DFT results

compound; symmetry; method; remark; result
Ba₂NCl; R3̄m; LDA; without LO-TO splitting; highest phonon wavenumber at q = 0 (without LO–TO splitting) 372 cm^-1
ZrMoNb₂N₄; P6̄m2; PET-OMAD-S (machine-learned potential); without LO-TO splitting; highest phonon wavenumber at q = 0 (without LO–TO splitting) 646 cm^-1
Na₂ClF; P4/mmm; BLYP; -; average volume per atom 19.4 Å³ per atom
Cu3Au-type HfIr₃; -; PBEsol; -; ρ(300 K) 11.0 μΩ·cm